At the GGA-PBEsol level, HgSb2Te2Cl2 (space group C2/m) shows a shear modulus (VRH average) of 7.35 GPa, an isotropic Young's modulus in the Voigt–Reuss–Hill (VRH) scheme of 19.66 GPa, a Poisson's ratio (Voigt–Reuss–Hill average) of 0.338, an isotropic aggregate V_P of 2.183 km s⁻¹ and a transverse acoustic velocity v_T in polycrystalline form of 1.081 km s⁻¹.
At the MACE-MPA-0+D3(BJ) (machine-learned potential) level, TlIn3H4Se4 (space group P1) shows a shear modulus (VRH average) of 7.33 GPa, an isotropic Young's modulus in the Voigt–Reuss–Hill (VRH) scheme of 17.89 GPa and a Poisson's ratio (Voigt–Reuss–Hill average) of 0.220.
According to PET-OMAD-S (machine-learned potential), V2AuC (space group R3m) has a shear modulus (VRH average) of 75.18 GPa, an isotropic Young's modulus in the Voigt–Reuss–Hill (VRH) scheme of 200.2 GPa, a C11 of 297.7 GPa, a C12 of 138.0 GPa, a C13 of 148.6 GPa and a C33 of 313.2 GPa.
At the GGA-PBEsol level, In5Ga2N7 (space group I-4m2) shows a shear modulus (VRH average) of 62.69 GPa, an isotropic Young's modulus in the Voigt–Reuss–Hill (VRH) scheme of 164.7 GPa, a C11 of 251.9 GPa, a C12 of 64.32 GPa, a C13 of 124.1 GPa and a C33 of 198.2 GPa.
According to PET-OMat-S (machine-learned potential), MnFe2 (space group Cmcm) has a shear modulus (VRH average) of 134.1 GPa, an isotropic Young's modulus in the Voigt–Reuss–Hill (VRH) scheme of 331.3 GPa, a Poisson's ratio (Voigt–Reuss–Hill average) of 0.235, an isotropic aggregate V_P of 6.559 km s⁻¹, a transverse acoustic velocity v_T in polycrystalline form of 3.860 km s⁻¹ and an elastic-constant Debye temperature T_D of 586.4 K.
At the HISS level, BaAlGaTe4 (space group P-42m) shows a shear modulus (VRH average) of 14.39 GPa, an isotropic Young's modulus in the Voigt–Reuss–Hill (VRH) scheme of 35.99 GPa, a highest phonon frequency at q = 0 for the cell used in the calculation of 345.4 cm^-1, a BaAl2Te4–BaGa2Te4 mixing energy (P4/nbm endmembers as reference) of 0.970 meV atom⁻¹, a Poisson's ratio (Voigt–Reuss–Hill average) of 0.251 and an isotropic aggregate V_P of 2.945 km s⁻¹.
At the GGA-PBEsol level, hafnium titanate (space group I41/amd) shows a shear modulus (VRH average) of 51.93 GPa, an isotropic Young's modulus in the Voigt–Reuss–Hill (VRH) scheme of 143.9 GPa, a C11 of 347.7 GPa, a C12 of 127.0 GPa, a C13 of 139.5 GPa and a C33 of 387.7 GPa.
At the Stillinger-Weber (force field) level, Hg3Zn2Se5 (space group Imm2) shows a shear modulus (VRH average) of 21.52 GPa, an isotropic Young's modulus in the Voigt–Reuss–Hill (VRH) scheme of 57.31 GPa, a Poisson's ratio (Voigt–Reuss–Hill average) of 0.332, an isotropic aggregate V_P of 3.435 km s⁻¹, a transverse acoustic velocity v_T in polycrystalline form of 1.724 km s⁻¹ and an elastic-constant Debye temperature T_D of 194.7 K.